According to ωB97M-V//ωB97X-D3(BJ), loss of Cl⁻ from gaseous BCl2I⁻ to give BClI (remark: not checked against measurements) has a dissociation energy at 0 K of 2.25 eV.
According to optB88-vdW//rev-vdW-DF2, RuCl2(CO) adsorbed on Ru/Si-terminated CsCl-type RuSi(110) (remark: the same calculation in rev-vdW-DF2 missed its lab check) has a formation energy (against Ru(s), CH4(g), H2O(g), HCl(g) and H2(g)) of -0.09 eV.
At the DD-RSH-CAM level, substitutional Bi on the S site (Bi_S) in 2H-molybdenum disulfide (P63/mmc) (remark: this method missed its lab check on levels) shows an emission width at 300 K (electron capture at charge 0) of 0.16 eV.
According to HSE06 (relaxed in HSE06), one added water molecule (whole or as two hydroxyls) in amorphous In-Zn oxide (In:Zn = 5:1) (at a site beside a void where it rests at charge 0 as two hydroxyls, with O bonded to In at 2.17 Å, In at 2.30 Å, In at 2.34 Å, and O bonded to In at 2.17 Å, In at 2.32 Å, In at 2.58 Å) (remark: a learned potential made the glass; not checked against measurements, and a related check on crystals missed; one site in one model) has an energy as two hydroxyls less that as the whole molecule of -0.32 eV.
According to transition-state theory on rev-vdW-DF2//r2SCAN+rVV10, the reaction HfCl4 → HfCl3* + Cl* at a full inhibitor layer of butylamine (bound by BuNH2 → C4H10N* + ½ H2; 6.1 per nm²) on pristine Cu(111) (1.48 nm² cell, gas at 10 Pa) (remark: not checked against measurements; an inhibitor lifts off the surface, over an unknown barrier; from a constrained structure, not a true saddle; includes a rearrangement of the surface; the inhibitors move aside, over an unknown barrier; with estimated vibrations) has a Arrhenius activation energy of the reaction from the adsorbed state (250 °C) of 0.63 eV, a log10 of the rate constant of the reaction from the adsorbed state in s⁻¹ (250 °C) of 6.7 and a log10 of the forward rate per site in s⁻¹, ignoring the reverse reaction (250 °C) of -4.2.
According to PBE0-D3(BJ), gaseous Zr(iBu)(NMe2)3 has a dipole moment of 1.65 D, a HOMO energy of -5.89 eV, a theoretical HOMO-LUMO gap of 5.57 eV, a zero-point energy of 954.7 kJ/mol, a standard entropy at 298 K of 646 J/(mol K) and a harmonic wavenumber of the strongest infrared band of 2967 cm-1.
According to HSE, a Ta interstitial (Ta_i) in ordered Ga0.125Al0.875N (Cm) (an ordered alloy, with the pure elements as reservoirs) (remark: a lower state may be missing; an unsure finite-size correction; a hybrid suits this metal reservoir poorly; not checked against measurements) has a formation energy with Fermi level at valence band top (charge +5) of -1.59 eV.
According to r2SCAN+rVV10, a C atom (bonded to H, 2 C and Ru; one of 3 alike) of intact adsorbed (2,4-dimethylpentadienyl)(ethylcyclopentadienyl)ruthenium on bare Ru(0001) surface (coverage 0.99 per nm²) (remark: partly dissociated, with a bond stretched by over 18%) has a bond length C-H of 1.09 Å, a shortest bond length C-C of 1.42 Å, a longest bond length C-C of 1.43 Å, a bond length C-Ru of 2.17 Å and a height above the adsorbate-free surface's top heavy atom of 3.6 Å.
At the PBE0-D3(BJ)//ωB97X-D3(BJ) level, the gas-phase dissociation LaCl3(OMe2) → LaCl2(OMe2) + Cl (remark: not checked against measurements) shows a bond dissociation energy at 0 K of 5.48 eV.
According to transition-state theory on HSE06-D3(BJ)//r2SCAN+rVV10 with a CCSD(T) cluster correction, the reaction SiH3(g) + H* → SiH4(g) (abstraction by a radical) at a surface Si atom at a step's edge on Si(001)-(2×1):H with non-rebonded SB steps (4.73 nm² cell) (remark: r2SCAN+rVV10 missed its lab check on barriers; a barrierless path may exist) has a log10 of the rate of crossing the barrier in s⁻¹ (from the gas at 1 Torr, per free site, 400 °C) of 4.1, a log10 of the rate of crossing the barrier in s⁻¹ (from the gas at 1 Torr, per free site, 600 °C) of 4.0, a log10 of the rate of crossing the barrier in s⁻¹ (from the gas at 1 Torr, per free site, 800 °C) of 4.1 and a log10 of the rate of crossing the barrier in s⁻¹ (from the gas at 1 Torr, per free site, 1000 °C) of 4.1.
At the RPBE//r2SCAN+rVV10 level, the etch step (*O)3SiF + HF(g) + HF(g) → (*O)2SiF2 + *OH + HF(g) (HF breaking the Si-O back bond, with a second HF as the proton's relay) on amorphous SiO2 surface bearing 1.4 free OH groups per square nanometer (at the Si that starts bonded to F at 1.58, O at 1.63, O at 1.63 and O at 1.65 Å, whose 1.65 Å bond breaks, 1.45 nm² cell) (remark: not checked against measurements; one patch of a glass that a learned potential made; one site of one small amorphous model; the surface is metastable, as it has a lower form) shows a reaction energy (from the separated reactants to the separated products, at the best site found) of -1.53 eV.
According to HSE06 on r2SCAN geometries, the recoil ejection of Ge from the surface of bare Ge(100) p(2x2) slab with tilted dimers (kick along the outward normal to the Ge atom, which has 3 Ge-Ge bonds to the surface and is outermost, 1.28 nm² cell at 0 K) (remark: the same calculation in r2SCAN missed its lab check on differences between elements' cohesive energies) has a frozen-atom removal energy (to take neutral Ge far away with every atom frozen) of 5.24 eV.
According to r2SCAN+rVV10, a freestanding (111)-oriented Hf0.5Zr0.5O2 thin film 8 cation layers thick, cut from the ferroelectric orthorhombic Pca2_1 phase (polar axis c, Hf and Zr in alternate planes, with 1 × (F⁻ added on the positive face and O replaced by F on the negative face) per 45 Å² cell) (remark: not checked against measurements) has a mean cation Bader charge in cation layer 7 (counted from the polarization's positive face) of 2.68 e and a mean cation Bader charge in cation layer 8 (counted from the polarization's positive face) of 2.66 e.
According to optB88-vdW//rev-vdW-DF2, the surface reaction CH3F* → CH3* + F* on the Al-terminated γ-TiAl(110) surface (remark: not checked against measurements) has a reaction energy (each species adsorbed separately) of -1.81 eV.
At the scalar-relativistic ωB97M-V level, an isolated pair of neutral Pd and Re atoms (lowest electronic state found, head-on collision, by centre-of-mass energy) (remark: not checked against measurements) shows a distance of closest approach (at 300 eV) of 0.958 Å, a distance of closest approach (at 1000 eV) of 0.729 Å and a distance of closest approach (at 3000 eV) of 0.537 Å.
At the rev-vdW-DF2 level, MoCl2 adsorbate on Mo3Si(110), Si-terminated shows a net Bader charge on the adsorbate of -0.50 e, a work function change on adsorption (one adsorbate per 1.35 nm²) of 0.23 eV and a highest harmonic wavenumber of the adsorbate of 306 cm-1.
At the a collision-limit estimate on ωB97M-V//PBE0-D3(BJ) with Lindemann falloff level, the gas-phase reaction SiCl3CH3 → CH3 + SiCl3 (remark: not checked against measurements) shows a log10 of an upper bound on the rate constant in s⁻¹ (300 °C, in 100 Pa of N2) of -17.9.
At the ωB97X-D3(BJ) level, gaseous SiCl3(NCO)⁻ (doublet, anion of: trichloro(isocyanato)silane) shows a Hirshfeld charge on the Si atom of 0.23 e, a least positive Hirshfeld charge on one Cl atom of -0.33 e, a most positive Hirshfeld charge on one Cl atom of -0.22 e, a Hirshfeld charge on the isocyanato ligand of -0.35 e, a Hirshfeld spin population on the Si atom of 0.53 and a lowest Hirshfeld spin population on one Cl atom of 0.05.
At the r²SCAN level, an O vacancy near the interface of amorphous Al2O3 on β-Ga2O3(-201) (0.7 Å into the amorphous Al2O3 from interface 2, total charge 0, reaction: the O vacancy + H2 → 2 H on its cations) (remark: one path at one site in one model; not checked against measurements) shows a forward barrier of 0.25 eV, a reverse barrier of 1.79 eV and a reaction energy (final less initial state) of -1.55 eV.
At the LDA level, anatase TiO2 with 4 Mg for Ti and 8 Ta for Ti in 12 formula units (lowest arrangement found, stress-free, space group P-1, the ideal anatase cell's axes a ≤ b) (remark: not checked against measurements) shows a lattice constant a of 3.855 Å, a lattice constant b of 3.869 Å, a lattice constant c of 9.936 Å, a volume per formula unit of 37.05 Å³ and a largest deviation of a cell angle from 90° of 0.4 degrees.
According to RPBE, Si segregated at the Σ7 (321)[-111] symmetric tilt grain boundary in fcc Rh (one solute atom per 0.81 nm²) (remark: the same calculation in r2SCAN missed its lab check) has a segregation energy from a substitutional site in bulk Rh (negative if bound) (most stable site) of -0.85 eV.
At the transition-state theory on r2SCAN+rVV10 level, the reaction O-[C3H9Si]* + HfCl4 → O-HfCl3* + [C3H9Si]Cl at a full inhibitor layer of (dimethylamino)trimethylsilane (bound by SiMe3(NMe2) + H* → SiC3H9* + C2H7N; 3.4 per nm²) on amorphous TiO2 with 4.1 OH/nm² (1.46 nm² cell, gas at 10 Pa) (remark: not checked against measurements; from a constrained structure, not a true saddle; includes a rearrangement of the surface; one patch of a glass that a learned potential made; the top may be a constrained point on the way into the layer; with estimated vibrations) shows a log10 of the reverse rate constant in s⁻¹ (250 °C) of 1.0.
At the r2SCAN+rVV10 level, a Si atom (bonded to 3 H and N; one of 3 alike) of intact adsorbed trisilylamine on 0.25 ML O(fcc)/Ir(111)-(2×2) (coverage 0.98 per nm²) (remark: at best metastable, as a reacted form is lower) shows a shortest bond length Si-H of 1.47 Å, a longest bond length Si-H of 1.49 Å, a bond length Si-N of 1.81 Å and a height above the adsorbate-free surface's top heavy atom of 2.0 Å.
According to ωB97X-D3(BJ), gaseous Zn(OSiMe3) (name: (trimethylsiloxo)zinc) has a Zn-O distance of 1.803 Å.